| Formula | Symmetry | Theory | Interband ε2 (3 eV) | Interband ε2 (5 eV) |
|---|---|---|---|---|
| Hf-Cu-In compound Hf₄CuIn | P4/mmm | r²SCAN | 15 | 9.9 |
| Y3Cu8In | R3m | r²SCAN | 12 | 7.6 |
| Ca2Zn7In | P-4m2 | r²SCAN | 9.2 | 4.5 |
| Y-Ni-Ga compound Y₂Ni₆Ga | C2/m | r²SCAN | 13 | 6.7 |